First-principles data

Crystal; Space group; Case; Functional; Remark; Result
ScWN3; P2_1/m, no. 11; Mg on the Sc site (Mg_Sc); DFT-HSE06; further charges may be stable; "transition level above valence band (0/-1) 0.41 eV; transition level below conduction band (0/-1) 2.18 eV"
brownmillerite-type Ca2MnAlO5; -; -; r2SCAN+U; -; formation energy -3.02 eV per atom
C16H12NiO12; P-1; (1-11) surface, ending in H2O (out of H2O2) over half a plane of H, O (out of H2O2) and H2O, from the bulk band edges; r2SCAN+rVV10; -; electron affinity 3.90 eV
Pd2Pt2SeS3; P-4m2; (102) surface, ending in SeS over Pd2Pt2 and, on the other side, ending in S over S and Pd2Pt2; DFT-r2SCAN; -; "mean surface energy 0.78 J/m²; mean tensile surface stress averaged over directions 0.4 N/m"
HfMo2O8; P-31c, no. 163; -; DFT-HSE06; -; computed layer band gap 5.16 eV
AgHg2BS4; Pmn2_1, no. 31; (010) surface, outermost layer 2 S, subsurface 2 Hg, from the bulk band edges; DFT-HSE06; -; electron affinity 4.74 eV
MoFe2 Laves phase; -; (10-10) surface, outermost layer Mo2Fe, subsurface 2 Fe; DFT-r2SCAN; -; moment within spheres of topmost atoms (Fe) 3.19 μB
theta-Al2O3; -; H-Si pair (H_i–Si_Al); DFT-HSE06; shallow levels aren't counted; "highest stable charge 2 e; lowest stable charge 0 e"